Calculated properties

Ba3NF3 in P21/m, (100) surface, ending in F over Ba, from the bulk band edges by r2SCAN -> electron affinity 0.76 eV
(010) Sr2MgN2 surface in No. 72, Sr-terminated, with N beneath, from the bulk band edges by r2SCAN -> electron affinity 0.76 eV